Calculated properties

According to r2SCAN+D3(BJ)-ATM, Ag5Pd3 (C2/m) (remark: doubtful: it includes the strain energy of another functional's geometry) has an alloy formation energy referenced to the P63/mmc phases of silver and palladium of -76.13 meV atom⁻¹.